According to r²SCAN+rVV10, a shorted capacitor of polar (Pca21) Hf0.5Zr0.5O2 (001) between Mo(110) electrodes (8 cation planes thick, ordered alloy, bcc Mo strained to fit the film, abrupt single-domain model, polarization counted from cubic fluorite, with Zn in place of all the outermost cations and 1 O removed for each outermost cation at its top interface) (remark: not checked against measurements) has a difference between the polarities in the two interfaces' mean electron barrier (polarized up minus down) of -0.23 eV, an energy difference between the polarities (polarized up minus down) of -0.82 J/m² and a voltage on the top electrode that makes both polarities equally stable (to first order) of 0.82 V.